{"formula": "CoTeS", "sg": "P3m1", "case": "two-dimensional structure, 4 layers", "xc": "rMS-RPBEl", "density of states within about 0.2 eV of the Fermi level [states/eV per atom]": 0.455}
{"formula": "AgBi2S3F(010)", "sg": "P21/m", "case": "5.9 Å film", "xc": "r2SCAN+D4", "electron affinity [eV]": 4.14}
{"formula": "strontium indium phosphide (SrInP)", "sg": "P4/nmm", "xc": "PET-MAD-S 1.6 (machine-learned potential)", "elastic constant C44 [GPa]": 20.29, "Poisson's ratio (Hill average)": 0.234, "longitudinal speed of sound in a polycrystal [km/s]": 4.010, "transverse speed of sound in a polycrystal [km/s]": 2.362, "elastic Debye temperature [K]": 253.1}
{"formula": "CaZn3Ga", "sg": "Fmm2", "xc": "BEEF-vdW", "theoretical band gap [eV]": 0.00}
{"formula": "CrPt2Ni intermetallic", "sg": "P4/mmm", "case": "Mn dopant on a Cr site (Mn_{Cr}), 1 in 8", "xc": "DFT-HSE06", "density of states within about 0.4 eV of the Fermi level [states/eV per atom]": 0.471, "spin polarisation near the Fermi level [%]": 9.72, "net spin moment of the cell [μB]": 39.18, "largest spin moment on one atom [μB]": 4.321}
{"formula": "Bi4V2O11", "sg": "P-1", "case": "neutral O vacancy (site 5 of 6), 34-atom cell", "xc": "PBEsol+DMFT", "largest lasting moment of a d shell in the paramagnet [μB]": 1.941, "largest instantaneous moment of a d shell [μB]": 2.201}
{"formula": "Al2S2Se", "sg": "I41md", "xc": "r2SCAN-L", "volume [Å³ per atom]": 24.1}
{"formula": "CdZn3SeS2Te", "sg": "Imm2", "xc": "DFT-HSE06", "mean distance from S to its 4 nearest neighbours [Å]": 2.440}
{"formula": "Ti4CSb2", "sg": "I4/mmm", "xc": "PET-OMAD-S (machine-learned potential)", "bulk modulus [GPa]": 105}
{"formula": "delafossite CuGaO2", "sg": "R-3m", "case": "Al substituting for Ga, 14.3% Al", "xc": "DFT-HSE06", "lattice constant a [Å]": 2.966, "lattice constant c [Å]": 17.14, "mean distance from the doped site to its 6 nearest neighbours [Å]": 1.926, "change in volume per atom [%]": -1.374}
{"formula": "MgSc3Pd2 intermetallic", "sg": "P4/mmm", "case": "(110)-oriented surface, 7.1 Å film", "xc": "DFT-r2SCAN", "surface energy [J/m²]": 1.24}
{"formula": "barium gadolinium palladium oxide (BaGd2PdO5)", "sg": "P4/mbm", "case": "(101)-oriented surface, 4.4 Å film", "xc": "DFT-r2SCAN", "ionization energy [eV]": 3.99}
{"formula": "HfZr2MoC4", "sg": "R3m", "case": "(11-20) surface, 4.8 Å film", "xc": "BLYP", "remark": "doubtful", "density of states within about 0.2 eV of the Fermi level [states/eV per atom]": 0.520}
{"formula": "MoCoGa intermetallic", "sg": "I4mm", "xc": "DFT-r2SCAN", "formation energy [eV per atom]": -0.07}
{"formula": "neptunium triiodide", "sg": "Cmcm", "xc": "rVV10", "theoretical band gap [eV]": 0.48}
{"formula": "scandium gallium oxide (Sc3GaO6)", "sg": "R-3", "case": "Sn dopant on a Ga site (Sn_{Ga}) (site 1 of 2), 1 in 4", "xc": "DFT-r2SCAN", "lattice constant a [Å]": 8.797, "lattice constant c [Å]": 10.41, "mean distance from the doped site to its 6 nearest neighbours [Å]": 2.037, "change in volume per atom [%]": 2.326}
{"formula": "TaTi3Mo5 intermetallic", "sg": "Cm", "xc": "SCAN+rVV10", "density of states within about 0.4 eV of the Fermi level [states/eV per atom]": 1.054}
{"formula": "LuTaO4", "sg": "C2/m", "xc": "DFT-HSE06", "theoretical smallest direct gap [eV]": 6.051}
{"formula": "hafnium molybdenum germanide (HfMoGe)", "sg": "P31m", "case": "neutral Hf-on-Mo antisite defect (Hf_{Mo}), 27-atom cell", "xc": "DFT-PBEsol", "density of states within about 0.4 eV of the Fermi level [states/eV per atom]": 0.784}
{"formula": "Sn5Ge8C", "sg": "Cm", "xc": "HSE12s", "theoretical gap between filled and empty levels [eV]": 0.000}
{"formula": "NbSe2", "sg": "P-6m2", "case": "La substituting for Nb (site 1 of 3), 1 in 12", "xc": "r2SCAN+D3(BJ)", "density of states within about 0.4 eV of the Fermi level [states/eV per atom]": 0.690}
{"formula": "LiO", "sg": "P-6m2", "case": "(11-20) surface, 9.3 Å film", "xc": "DFT (LDA)", "remark": "doubtful: it includes the strain energy of another functional's geometry", "surface energy [J/m²]": 1.06}
{"formula": "CoVO4", "sg": "C2/m", "case": "(001) surface, 11.8 Å film", "xc": "r2SCAN+rVV10", "ionization energy [eV]": 6.24}
{"formula": "Au6CuAl2 intermetallic", "sg": "Fmmm", "xc": "DFT-PBEsol", "theoretical band gap [eV]": 0.00}